Computed values

1. tetragonal ZrVMoGa4 [I-4m2]: LAK density of states within about 0.4 eV of the Fermi level 0.481 states/eV per atom